At the r2SCAN+rVV10 level, ZnIrMg2 (No. 225) shows a net magnetic moment μ of 0.00 Bohr magnetons per atom.

At the r²SCAN level, Hf3Zr9O23 (P1) shows a net magnetic moment μ of 0.00 Bohr magnetons per atom.

According to r²SCAN, Nb4Ta22RbS4 (No. 123) has a net magnetic moment μ of 0.00 Bohr magnetons per atom.

According to r2SCAN+rVV10, RbInAsTe (Cmcm) has a net magnetic moment μ of 0.00 Bohr magnetons per atom.

At the r2SCAN+rVV10 level, PdNa2Se2 (No. 71) shows a net magnetic moment μ of 0.00 Bohr magnetons per atom.

At the r2SCAN+rVV10 level, ZrTl4S4 (No. 2) shows a net magnetic moment μ of 0.00 Bohr magnetons per atom.

At the r²SCAN level, Al35SbB12N48 (No. 1) shows a net magnetic moment μ of 0.00 Bohr magnetons per atom.

According to r²SCAN, KSi18C18H12Br (P312) has a net magnetic moment μ of 0.00 Bohr magnetons per atom.

At the r²SCAN level, RuLiTeO6 (No. 163) shows a net magnetic moment μ of 0.00 Bohr magnetons per atom.

At the r²SCAN level, Al2RuCo2Te (No. 129) shows a net magnetic moment μ of 0.00 Bohr magnetons per atom.

According to r2SCAN+U+rVV10, Cr2MnO8 (No. 147) (remark: the magnetic order is undecided) has a net magnetic moment μ of 0.27 Bohr magnetons per atom.

According to HSE, ScYO3 (No. 161) has a net magnetic moment μ of 0.00 Bohr magnetons per atom.

According to r2SCAN+rVV10, PdPr4O7 (No. 12) (remark: 4f moments left out) has a net magnetic moment μ of 0.00 Bohr magnetons per atom.

According to r2SCAN+rVV10, Ga3AsTe3 (R3m) has a net magnetic moment μ of 0.00 Bohr magnetons per atom.

At the HSE06+D3 level, CaSrSeS (No. 160) shows a net magnetic moment μ of 0.00 Bohr magnetons per atom.

According to HSE, BeCu2SiTe4 (No. 31) has a net magnetic moment μ of 0.00 Bohr magnetons per atom.